Calculated properties

r2SCAN predicts that Ag₂AuZn₄ in Cmmm, no. 65 has a density of states at the Fermi level with spin-orbit coupling of 0.25 per eV per atom.